Calculated properties

A Cl atom (bonded to Zr) of intact adsorbed ZrCl4 on hydroxylated anatase TiO₂(001) surface (4.7 terminal OH/nm²) (0.78 nm⁻² coverage) was studied in PBEsol ΔSCF on r2SCAN+rVV10 geometries (remark: not checked against measurements; the real surface's full reconstruction is left out), where its EB(Cl 2p3/2) − EB(Cl 2p3/2, Cl bonded to Zr in ZrCl₄ gas) equals -2.79 eV.
An O atom (bonded to 3 In; 2.73 Å from the defect) at an O vacancy with one H 4.0 Å away (charge -1; as H on metal; the missing O was bonded to 2 In and 2 Zn; the metals nearest to the vacant site are Ga at 1.6 Å, In at 1.6 Å, Zn at 2.1 Å, Ga at 3.2 Å and Zn at 3.4 Å) in amorphous In-Ga-Zn oxide (In:Ga:Zn = 3:1:1) was studied in r2SCAN (remark: such values missed their lab check; a learned potential made the glass; it may ionize in a larger cell; metals trap two of the electrons, and in HSE06 such forms are almost never as stable as charge +1), where its ¹⁷O NMR quadrupolar coupling parameter C_Q equals 6.07 MHz and its ηQ equals 0.45.
One impact of a neutral 25 eV Ar atom on AlN(0001) with three of every four top Al atoms bonded to NH₂ and the fourth to NH₃ (incident along the surface normal, aim point 0.1 Å from the topmost Al, trajectory 0.75 Å from one H (0.6 Å above the top) and 0.90 Å from another H (0.5 Å above the top), T = 0 K) was studied in r2SCAN molecular dynamics (remark: one trajectory, not a mean), where its maximum depth d_max of Ar below the topmost host atom (negative above it) equals -0.23 Å, its closest-approach distance r_min of the projectile to any aluminum atom equals 3.10 Å, its closest-approach distance r_min of the projectile to any hydrogen atom equals 1.71 Å and its closest-approach distance r_min of the projectile to any nitrogen atom equals 1.76 Å.
polar orthorhombic (Pca21) Hf₀.₇₅Zr₀.₂₅O₂ with Ti on 3.12% of the cation sites (unstressed, one Hf₂₃Zr₈TiO₆₄ special quasi-random structure, single-domain, long axis labelled 1, positive 3 along the polarization relative to the fluorite parent phase) was studied in LDA (remark: not checked against measurements), where its e33 equals -1.57 C/m2, its e31 equals -1.42 C/m2, its e32 equals -1.53 C/m2, its e15 equals -0.22 C/m2 and its e24 equals 0.76 C/m2.
Within optB88-vdW on rev-vdW-DF2 geometries, an ordered monolayer of the sulfonic acid C12H26O3S (R-SO3H → RSO3* + ½ H2, R = dodecyl) on bare Al(111) substrate (2-molecule cell, 4.15 molecules/nm²) (remark: not checked against measurements; noisy by about 0.05 eV) is found to have a bare-substrate work function of 4.21 eV.
Within HSE06 on r2SCAN geometries, a Zn atom (neighbours O at 1.92, 1.96 and 2.01 Å; nearest metal In at 2.73 Å; 1.93 Å from the defect) at an O vacancy with one H 2.6 Å away (charge 0; as H on metal; the missing O was bonded to 3 In and 1 Zn; the metals nearest to the vacant site are In at 1.8 Å, Zn at 1.9 Å, In at 2.2 Å, In at 2.7 Å and In at 3.4 Å) in amorphous In-Zn oxide (In:Zn = 2:1) (remark: a learned potential made the glass; the structure isn't a minimum in HSE06; it may ionize in a larger cell; this form is never the stable one in HSE06) is found to have a s-orbital spin population in the atom's PAW sphere of 0.034 electrons, a p contribution to the atom's net spin in its projector augmented-wave (PAW) sphere of 0.046 electrons and a spin-up minus spin-down d occupation in the atom's PAW sphere of 0.018 electrons.
the hydrolytic Si-O bond cleavage in Si(SiH₃)₃-OH, representing silicon, by water in water (associative mechanism, in pure water, 3 extra water molecules treated explicitly) was studied in ωB97M-V/SMD//B3LYP-D4 (remark: this method missed its lab check; the change with temperature is unreliable), where its Gibbs free energy barrier at 80 °C (largest rise from the reactants or any preceding minimum) equals 110.8 kJ mol⁻¹, its per-bond log10 TST rate (rate in s⁻¹) in water alone at T = 80 °C equals -3.5, its Gibbs free energy barrier at 160 °C (largest rise from the reactants or any preceding minimum) equals 125.4 kJ mol⁻¹ and its per-bond log10 TST rate (rate in s⁻¹) in water alone at T = 160 °C equals -2.2.
Within PBEsol ΔSCF on r2SCAN+rVV10 geometries, a surface Si atom (bonded to 3 Co and 2 Si, and to I and Ti of the adsorbate; level with the adsorbate-free surface's top heavy atom; one of 2 alike) beside intact adsorbed TiI4 on adsorbate-free CoSi₂(111) cut to expose an intact Si-Co-Si sandwich layer (0.91 nm⁻² coverage) (remark: its lab check passed, but had no case like this; partly dissociated, with a bond stretched by over 18%; at best metastable, as a reacted form is lower) is found to have a BE(Si 2p3/2) relative to the Fermi edge with single-line experimental calibration of 99.33 eV and a Si 2p3/2 chemical shift referenced to the substrate's own Si 2p3/2 line of -0.25 eV.